| compound | symmetry | theory | elastic Debye temperature [K] |
|---|---|---|---|
| SrHOBr | P6_3mc, no. 186 | PBEsol | 240.6 |